| formula | case | theory | Pd-I distance [Å] |
|---|---|---|---|
| gaseous PdI⁻ | singlet, anion of: palladium monoiodide | ωB97X-D3(BJ) | 2.544 |